cubic Cu3VS4(110)/orthorhombic lanthanum chromite (001) junction; r²SCAN+rVV10; ideal work of separation: 0.93 J m⁻²; interfacial dipole: 1.36 eV
Sm5Ru2 (C2/c); DFT (r2SCAN); formation energy per atom: -0.3 eV/atom
Cu3SbSe3 (Pnma), geometry: r2SCAN; G0W0 from HSE06; theoretical E_g^dir: 1.67 eV
gamma-cuprous bromide (F-43m), geometry: r2SCAN; r²SCAN with independent particles and G0W0's gap, at long wavelengths; RI: 2.08; n_max − n_min: 0.000 [experiment: refractive index = 2.12 (printed as n_e)]
Ba2AuSn (P2_1/m); DFT (r2SCAN); electric field gradient V_zz at Au: 37.9 ×10²¹ V/m²; quadrupole asymmetry parameter for gold: 0.77; magnitude of the Au quadrupole coupling constant: 502 MHz; highest pure quadrupole resonance frequency of gold: 275 MHz
tungsten diselenide (P-6m2); r²SCAN + spin-orbit coupling (remark: The undoped crystal's own electrons and holes change the coefficient by 10 μV/K or more up to 10¹⁸ per cm³ at 900 K, and the second set's often at heavier doping and lower temperature too. Those values hang on the gap, and on giving electrons and holes the same relaxation time. r2SCAN usually makes a gap too narrow. HSE06 gives these bands a gap of 1.46 eV); intrinsic σ/τ along c at 600 K: 8e-05 ×10¹⁸ per Ω m s; intrinsic σ/τ along c at 900 K: 0.0051 ×10¹⁸ per Ω m s
Sc2ZrGa2 (P4/mbm); DFT (r2SCAN); asymptotic Curie temperature: 141 K
ML lead iodide in contact with PdBi2; r²SCAN+rVV10 with HSE06 band edges (remark: this method failed a lab check: a barrier's change between two contacts, against spectra); n-type Schottky barrier: -0.424 eV